crystal & system & theory & remark & mean energy of the minority-spin Ce f level in the conduction band (above the valence band edge) [eV] & bottom of the minority-spin Ce f level in the conduction band (above the valence band edge) [eV] & top of the minority-spin Ce f level in the conduction band (above the valence band edge) [eV] & filling of the minority-spin Ce f level in the conduction band [%] & share on Ce of the minority-spin Ce f level in the conduction band [%] \\
\hline
β-Ga2O3 (C2/m) with Ce on 4.17% of the Ga sites (1.6×10²¹ cm⁻³) & periodic array of neutral dopants, site beside 6 O, at the undoped r2SCAN lattice, site symmetry m, no spin-orbit coupling & LAK on r²SCAN geometries & not checked against measurements; dopant states pin the Fermi level, so the carrier count is an estimate & 6.08 & 5.77 & 6.82 & 0.0 & 84 \\
cerium-doped R3m InGaZnO$_4$ with a dopant concentration of 1.4×10²¹ cm⁻³ (11.1% of the gallium sites) & crystal with Ga and Zn in separate layers, periodic array of neutral dopants, at the undoped r2SCAN lattice, no spin-orbit coupling & TASK on r²SCAN geometries & not checked against measurements; dopant states pin the Fermi level, so the carrier count is an estimate & 4.67 & 4.34 & 5.47 & 0.0 & 89 \\